DFT results

PBEsol ΔSCF on r2SCAN+rVV10 geometries gives a surface Mo atom (bonded to 10 Mo, and to O of the adsorbate; 0.1 Å above the adsorbate-free surface's top heavy atom; one of 2 alike) beside intact adsorbed Cr(CO)6 on clean Mo(110) (coverage = 0.89/nm2) (remark: its lab check passed, but had no case like this) an EB(Mo 3d5/2) (EF = 0, calibrated to one experimental line) of 227.85 eV and a Mo 3d5/2 binding energy shift relative to the substrate peak of -0.05 eV.